DFT results

oxygen vacancy near the interface between nitrided SiO2 and the polar faces of 4H-SiC, nitrided SiO2/4H-SiC(000-1) interface 2 (C face), 4.3 Å into the a-SiO2, site coordinated by 2 Si by HSE06 hybrid DFT (remark: one site in one model; shallow levels aren't counted) -> stable charge state q at E_F = E_V (4H-SiC) 2 e, stable charge q for a Fermi energy at the 4H-SiC conduction-band edge 0.00 e